Computed values

HfZrO4 in Pc, La on Zr's site next to a vacancy of O, an ordered alloy, in its lowest form at each charge by DFT-HSE06 (remark: the supercell may bias an open shell's anisotropy; not checked against measurements) => hydrostatic strain-induced shift in formation energy for charge state q = 0 at ΔV/V = -1.5% 169 meV, hydrostatic strain-induced shift in formation energy for charge state q = 0 at ΔV/V = +1.5% -171 meV, formation energy at -2% (001) biaxial strain relative to the unstrained crystal, q = 0 258 meV, formation energy at +2% (001) biaxial strain relative to the unstrained crystal, q = 0 -281 meV, formation energy relative to the unstrained crystal at -1% strain under [100] uniaxial stress, defect charge 0 43 meV, formation energy relative to the unstrained crystal at +1% strain under [100] uniaxial stress, defect charge 0 -44 meV
bond scission in SiClI* yielding SiI* + Cl* on Si-terminated HfSi(210) (axes chosen so that b < c < a) by harmonic transition-state theory on optB88-vdW//rev-vdW-DF2 (remark: the same calculation in rev-vdW-DF2 missed its lab check on barriers) => log10 kf(200 °C) in s⁻¹ 11.9, log10 kf(300 °C) in s⁻¹ 12.0, log10 kf(400 °C) in s⁻¹ 12.2, log10 of the reverse reaction rate per site in s⁻¹ at unit coverages and 300 °C 9.3
cubic titanium mononitride in Fm3̄m, cubic, free-standing [100] NW (diameter 1.6 nm), wire stoichiometry Ti₄₅N₄₅, 90 atoms in the 1D unit cell by DFT-r2SCAN => fraction of bulk bonds broken in the ideal cut (bond cutoff 2.54 Å) 10 %, undercoordinated atom fraction (as cut, before relaxation) 44 %
hexagonal silicon carbide in P6₃mc, hexagonal, wurtzite phase, under pure shear stress on the (101̄0) plane in the [1̄21̄0] direction by DFT-PBEsol (remark: not checked against measurements) => engineering shear strain at peak shear stress 26.2 %
amorphous In-Ga-Zn-O (In:Ga:Zn = 5:1:3), nearest metal to an H on metal at an O vacancy holding two H (charge +2) by HSE06 ΔSCF on r²SCAN geometries (remark: not checked against measurements; a learned potential made the glass; some sites include a lasting rearrangement of the glass) => 1σ spread of the In 3d core-level binding-energy shift over 5 sites where that atom is In 0.30 eV
cubic BeCu in Pm3̄m, cubic, sheared along [11̄1] on (110), cell otherwise free to relax by DFT-r2SCAN (remark: not checked against measurements; the structure may change to another form before the highest stress) => engineering shear strain at peak shear stress 26.2 %
amorphous In-Ga-Zn-O (In:Ga:Zn = 1:4:1), O atom (bonded to 1 In and 2 Ga; 2.72 Å from the defect) at an O vacancy holding two H (charge 0; as two H on metals; the missing O was bonded to 3 Ga and 1 Zn; nearest metals Ga at 1.7 Å, Ga at 2.0 Å, Ga at 2.4 Å, Zn at 2.7 Å and Ga at 3.5 Å) by DFT-r2SCAN (remark: such values missed their lab check; a learned potential made the glass) => ¹⁷O quadrupole coupling constant (C_Q) 5.62 MHz, quadrupolar asymmetry 0.10
hydroxylated monoclinic (1̄11) HfO₂ with surface densities of 2.3 × 10¹⁴ cm⁻² terminal OH, 2.3 × 10¹⁴ cm⁻² bridging OH and 2.3 × 10¹⁴ cm⁻² H₂O, Mo atom (bonded to 6 F, and to 2 O of the surface) of intact adsorbed MoF6, adsorbed at a surface density of 0.76 × 10¹⁴ per cm² by PBEsol ΔSCF on r²SCAN+rVV10 geometries (remark: not checked against measurements; a bond of the surface opens; less sure, as electrons probably drifted into a level that the hole pulls down; less sure for a transition metal in a compound) => Mo 3d5/2 core-level shift with respect to Mo bound to 6 F atoms in gaseous MoF₆ -4.16 eV
the gas-phase ligand exchange Pt(MeCp)(CH3)3 + SiH(CH3)3 → PtH(MeCp)(CH3)2 + Si(CH3)4 by ωB97X-D3(BJ) => r(Pt–H) for the bond formed in the first product 1.54 angstrom, Mayer bond order of the new Pt-H bond in the first product 0.87, Hirshfeld charge q(Pt) in the first product 0.41 e, length of the newly formed Si–C bond in the second product 1.88 angstrom, Si–C Mayer bond order in the second product (new bond) 1.12, Hirshfeld charge of the silicon atom in the second product 0.39 e
cyclo[CH(SiH)CHCHCHCH] on the Mo/Si-terminated tetragonal MoSi₂(110) surface by rev-vdW-DF2 => minimum adsorbate–surface Si–Mo distance 2.46 angstrom, minimum Si(ads)-Si(surf) bond distance 2.53 angstrom, minimum adsorbate–surface C–Si distance 1.96 angstrom, minimum adsorbate–surface C–Mo distance 2.35 angstrom, Si-H bond length of the adsorbed species 1.51 angstrom, Si-C bond length of the adsorbed species 1.94 angstrom
Si–Br bond scission by HF₂⁻(aq) in the Si(SiH₃)₃–Br cluster representing a halogen-etched Si surface, 2 additional explicit H₂O, etchant at 1 mol L⁻¹, associative reaction path by LC-ωPBE-D3(BJ)/SMD//B3LYP-D4 (remark: this method missed its lab check; no saddle was found, so a constrained structure stands in for it) => G(TS1) − G(separated reactants) for Si–F formation at 25 °C 32.8 kJ/mol, relative free energy of TS2 at 25 °C (Si-Br cleavage, separated reactants taken as zero) -9.4 kJ/mol
alpha-aluminium oxide in R3̄c, rhombohedral, hafnium replacing aluminum next to magnesium replacing aluminum, charge 0, atom: Mg with 6 O at 1.90 to 2.14 Å, part of the defect by HSE06 ΔSCF on r²SCAN geometries (remark: such values missed their lab check, which had only other elements; the frozen core may make Mg's shifts 10 to 20% too large) => Mg 2p core-level shift with respect to Mg_Al in the -1 charge state 0.58 eV
cubic palladium in Fm3̄m, cubic, migration of the fluorine interstitial, p(HF) = p(H₂) = 1 bar, assuming a dilute solution and no compound formation by r²SCAN+rVV10 + harmonic transition-state theory on rescaled r²SCAN geometries and vibrations (remark: not checked against measurements; run without spin, though r2SCAN would give the crystal moments) => log₁₀[Φ/(atoms m⁻¹ s⁻¹)] at 100 °C -35.7, log₁₀[Φ/(atoms m⁻¹ s⁻¹)] at 400 °C -11.6, log₁₀[Φ/(atoms m⁻¹ s⁻¹)] at 800 °C -0.3
OH-terminated a-SiO₂, reconstructed, then dosed with HCl at 2.8 nm⁻², recoil ejection of Cl from the surface, kick along the outward normal to the Cl atom, which has no covalent bonds to the surface and lies 0.25 Å below the highest atom, 1.45 nm² cell at 0 K by r²SCAN molecular dynamics (remark: not checked against measurements; it's an ion on the surface but leaves neutral, so this includes moving an electron; may be off, as the trajectory didn't conserve energy well; a learned potential made the glass; from the kinematics of one elastic head-on hit from behind, so not a sputtering threshold) => min. He ion impact energy for threshold recoil 5.15 eV, min. Ne ion impact energy for threshold recoil 2.03 eV, min. Ar ion impact energy for threshold recoil 1.88 eV, min. Kr ion impact energy for threshold recoil 2.25 eV, min. Xe ion impact energy for threshold recoil 2.80 eV, electron energy Ee required to produce the threshold recoil in a head-on elastic collision 29.5 keV
beta-gallia, beryllium replacing gallium next to tin replacing gallium, charge +1, spin 1/2, on the Ga site with 4 O at a mean 1.84 Å and the Ga site with 6 O at a mean 2.00 Å, about Cs symmetry, nucleus: O with 1 Be at 1.59 Å and 2 Ga at 1.83 to 1.94 Å, 2.68 Å from the atom with the most spin, mean of 2 alike by DFT-HSE06 => isotropic ¹⁷O hyperfine constant A_iso -3.15 MHz, ¹⁷O dipolar hyperfine coupling T (A∥ = a_iso + 2T) -4.31 MHz, eQV_zz/h at the ¹⁷O nucleus 5.53 MHz, η_EFG 0.44, net unpaired spin inside the atomic Voronoi polyhedron 0.022 electrons, l = 0 projected spin population in the atom's PAW sphere 0.001 electrons
the reaction N2H4* → 2 NH2* on Ir(111) precovered with 1.9 acac per nm², 1.61 nm² cell, acac: acetylacetonate by rev-vdW-DF2 (remark: this method missed its lab check on clean surfaces' barriers; the clean surface's cell may differ in width) => transition-state energy relative to that on the clean surface, both referenced to the gas phase 0.08 eV
wurtzite aluminum nitride in P6₃mc, hexagonal, magnesium replacing aluminum next to oxygen replacing nitrogen, charge +1, spin 1/2, about Cs symmetry, nucleus: Mg with 3 N at 1.98 to 2.21 Å and 1 O at 2.02 Å, part of the defect, 2.21 Å from the atom with the most spin by DD-PBE0 on HSE06 geometries (remark: the sign means little, as η is near 1) => ²⁵Mg nuclear quadrupole coupling constant -17.5 MHz
trigonal diniobium nitride in P3̄1m, trigonal, tin interstitial by RPBE on r²SCAN geometries (remark: not checked against measurements; a lower, disordered structure isn't counted; it pushes an atom of N off its site) => dissolution energy of Sn, referenced to bulk Sn 8.21 eV
Si(001)-2x1 with a chemisorbed H layer, band of the symmetric B-H stretch of BH2 bonded to Ge and Si (one mode per cell) at the reacting site after the step BH3(g) + H* → BH2* + H2(g) (at a surface Ge atom next to Si), cell area 2.4 nm² by r²SCAN+rVV10 (remark: not checked against measurements; the product may have lower forms) => IR intensity per cell with the field normal to the surface 3.7 km/mol
amorphous In-Ga-Zn-O (In:Ga:Zn = 2:1:3), O atom (bonded to 2 In, 1 Ga and 1 Zn; 3.03 Å from the defect) at interstitial H (charge -1; as H on metal; nearest metals Zn at 1.7 Å, Zn at 1.7 Å, Zn at 2.5 Å, Zn at 2.7 Å and In at 3.0 Å) by HSE06 on r²SCAN geometries (remark: such values missed their lab check; a learned potential made the glass; usually not the lowest form at this charge; includes a lasting rearrangement of the glass) => ¹⁷O quadrupole coupling constant (C_Q) 2.15 MHz
hexagonal tungsten carbide in P6̄m2, hexagonal, WC-type, equibiaxial tensile strain in the (0001) plane, relaxed along the plane normal by DFT-r2SCAN (remark: past the first instability in r2SCAN) => d(W–C) of the most stretched bond at biaxial strain ε = 16% 2.377 angstrom, d(W–C) of the most stretched bond at biaxial strain ε = 18% 2.400 angstrom, d(W–C) of the most stretched bond at biaxial strain ε = 20% 2.422 angstrom, d(W–C) of the most stretched bond at biaxial strain ε = 22% 2.439 angstrom
heterogeneous reaction Ni(CH₂CHCH₂)₂(gas) + 7 H₂(gas) → Ni(solid) + 6 CH₄(gas) by RPBE//rev-vdW-DF2 (remark: this method missed its lab check, putting depositions too far uphill) => reaction energy (electronic) -7.76 eV, Gibbs free energy of reaction at 200 °C and 1 bar partial pressure of each gas -5.73 eV, Gibbs free energy of reaction at 300 °C and 1 bar partial pressure of each gas -5.53 eV, Gibbs free energy of reaction at 400 °C and 1 bar partial pressure of each gas -5.30 eV
otherwise clean Ge(001)-2×1, reaction SiCl3* → SiCl2* + Cl* (decomposition of an adsorbed fragment; the group's Cl moves to a surface Ge atom that is bonded to its site, and its Si atom bonds to a surface Ge atom that is bonded to its site) at neighbouring atoms of two dimers in one row (Ge-SiCl3 and Ge-Cl), 2.56 nm² cell by r²SCAN+rVV10 (remark: this method missed its lab check on barriers; a state with two lone dangling bonds may have a lower, spin-polarized form) => activation energy barrier (Ea) 1.01 eV, reverse barrier 0.61 eV
amorphous InGaZnO₄ slab bearing 6.9 OH per square nanometer of surface, band of the symmetric Ga-O stretch of OH bonded to Ga and W (mixed with the bend of OH bonded to Ga and W; one mode per cell) at the reacting site after the step O-WF5* + H2O → O-WF4(OH)* + HF (earlier: WF6 binds at O-H and loses F as HF), cell area 1.2 nm² by DFT-PBEsol (remark: not checked against measurements; one small patch, and a learned potential made the glass; the product may have lower forms; rough, from few k-points) => IR band intensity per simulation cell (sum over both field directions parallel to the surface) 160 km/mol